First-principles data

When ZrNb2WC4 (R3m, No. 160) is calculated with DFT (LDA), the average volume per atom is 11.1 Å3/atom.
We ran DFT (PBEsol) on Hg3S2Te (Cm, No. 8) (remark: doubtful: it relaxed to a cell whose proportions differ from the given one's by over 8%) and found that its average volume per atom is 28.3 Å3/atom.
We ran PET-OMAD-S (machine-learned potential) on Ca2Zn4S5Te (P3, No. 143) and found that its average volume per atom is 23.8 Å3/atom.
When La2CoLiC (P4/mmm, No. 123) is calculated with DFT (PBEsol), the average volume per atom is 20.3 Å3/atom.
When Ge7Si (P-4m2, No. 115) ((001) plane strained biaxially by -0.8%) is calculated with MACE-MPA-0 (machine-learned potential), the average volume per atom is 22.7 Å3/atom.
We ran DFT (PBEsol) on MgCdGe2As4 (P1, No. 1) and found that its average volume per atom is 24.8 Å3/atom.
We ran r2SCAN+D3(BJ) on NbS2 (R-3m, No. 166) and found that its average volume per atom is 19.8 Å3/atom.
When La3LuBiSb3 (Amm2, No. 38) is calculated with PET-OMAD-S (machine-learned potential) (remark: doubtful: it relaxed to a cell whose proportions differ from the given one's by over 8%), the average volume per atom is 32.9 Å3/atom.
We ran HSE06+D3 on GaSF (P3m1, No. 156) (pressure: 2 GPa) and found that its average volume per atom is 18.5 Å3/atom.
We ran PET-OMat-S+D3(BJ) (machine-learned potential) on SrCaS2O8 (R-3, No. 148) (uniaxial strain ∥ [0001]: -0.8%) and found that its average volume per atom is 12.9 Å3/atom.
We ran SevenNet-l3i5+D3(BJ) (machine-learned potential) on Ca6SO2Cl6 (P-31m) and found that its average volume per atom is 22.3 Å3/atom.
We ran PET-OMat-S (machine-learned potential) on Ti2CrIr2NiIn2 (P-4m2, No. 115) and found that its average volume per atom is 15.6 Å3/atom.